First-principles data

HfMoN (space group P4/nmm), neutral N vacancy, N-rich; r2SCAN meta-GGA; formation energy: 3.61 eV
potassium beryllium oxide (K4Be3O5) (space group C2/c), neutral oxygen vacancy, O-rich; r2SCAN meta-GGA; formation energy: 6.51 eV
silver gallium aluminum telluride (Ag2GaAlTe4) (space group I-4), neutral silver vacancy, Ag-rich; r²SCAN+rVV10; formation energy: 0.45 eV
ordered Mg0.75Hg0.25Te (space group P-43m), neutral tellurium vacancy, Te-rich; r²SCANh; formation energy: 2.75 eV
MgPd3Ga2 (space group P-3m1), neutral Ga vacancy, Ga-rich; r2SCAN meta-GGA; formation energy: 0.70 eV
rock-salt LiBr (space group Fm-3m), neutral Li vacancy, Li-rich; r2SCAN meta-GGA; formation energy: 4.51 eV
BaIn2Te4 (space group Cccm), neutral Te vacancy, Te-rich; r²SCAN+rVV10; formation energy: 2.11 eV
lutetium titanium tantalum oxide (LuTiTaO6) (space group P2_1/c), neutral oxygen vacancy, O-rich; r2SCAN meta-GGA; formation energy: 6.18 eV
copper niobium oxide (CuNbO3) (space group C2/m), neutral oxygen vacancy, O-rich; r2SCAN meta-GGA; formation energy: 4.86 eV
scandium cobalt carbide (Sc3CoC4) (space group Immm), neutral carbon vacancy, C-rich; r2SCAN meta-GGA; formation energy: 1.71 eV
GeLiTe2 (space group P-1), neutral germanium vacancy, Ge-rich; r²SCAN+rVV10; formation energy: 1.15 eV
O25P6Sr10 (space group P3), neutral oxygen vacancy, O-rich; r2SCAN meta-GGA; formation energy: 4.74 eV
La4O22Si4Ti5 (space group C2/m), neutral oxygen vacancy, O-rich; r²SCAN+U; formation energy: 5.72 eV
Sr-Pd-Zn compound Sr2PdZn (space group R3m), neutral zinc vacancy, Zn-rich; r2SCAN meta-GGA; formation energy: 0.90 eV
cesium thallium selenide (CsTl3Se2) (space group C2/m), neutral selenium vacancy, Se-rich; r2SCAN meta-GGA; formation energy: 2.29 eV
hexagonal antiperovskite Ba3SbN (space group P63/mmc), neutral N vacancy, N-rich; r²SCAN+rVV10; formation energy: 2.84 eV
lutetium zirconium oxide (Lu2ZrO5) (space group Cmcm), neutral lutetium vacancy, Lu-rich; r2SCAN meta-GGA; formation energy: 13.62 eV
scandium niobium oxide (ScNb2O6) (space group P2_1/c), neutral oxygen vacancy, O-rich; r2SCAN meta-GGA; formation energy: 5.60 eV
zirconium tin oxide (Zr3SnO8) (space group P-1), neutral oxygen vacancy, O-rich; r2SCAN meta-GGA; formation energy: 4.35 eV
lithium calcium bromide (LiCaBr3) (space group P2_1/m), neutral calcium vacancy, Ca-rich; r²SCAN+rVV10; formation energy: 8.15 eV
cadmium bismuth antimonide (CdBiSb) (space group P1), neutral bismuth vacancy, Bi-rich; r²SCAN+rVV10; formation energy: 0.63 eV
indium hafnium nitride (InHf3N2) (space group P6_3/mmc), neutral indium vacancy, In-rich; r2SCAN meta-GGA; formation energy: 2.95 eV
zinc titanium nitride (ZnTi5N6) (space group C2/m), neutral nitrogen vacancy, N-rich; r2SCAN meta-GGA; formation energy: 2.74 eV
Mg-Ag-Sn compound Mg2Ag5Sn (space group P4/mmm), neutral magnesium vacancy, Mg-rich; r2SCAN meta-GGA; formation energy: 1.03 eV
MgMnTi(PO4)3 (space group Cc), neutral Mn vacancy, Mn-rich; r²SCAN+U; formation energy: 8.39 eV
Cr3Rh7 (space group C2/m), neutral Rh vacancy, Rh-rich; r2SCAN meta-GGA; formation energy: 2.16 eV
Sr-Mg-Pd compound SrMg2Pd (space group Cmcm), neutral strontium vacancy, Sr-rich; r2SCAN meta-GGA; formation energy: 2.20 eV
Cd3V2O8 (space group P21), neutral O vacancy, O-rich; r2SCAN meta-GGA; formation energy: 4.14 eV
Hg2CdSeS2 (space group Cmc21), neutral Se vacancy, Se-rich; r²SCAN+rVV10; formation energy: 1.99 eV
CaBe2Ge2-type Pd2Sb2Sr, neutral antimony vacancy, Sb-rich; r2SCAN meta-GGA; formation energy: 1.06 eV
lanthanum copper telluride (La2CuTe4) (space group P2_1), neutral copper vacancy, Cu-rich; r²SCAN+rVV10; formation energy: -0.09 eV
AgCd2AlSe4 (space group I-42m), neutral Ag vacancy, Ag-rich; r²SCAN+rVV10; formation energy: 1.03 eV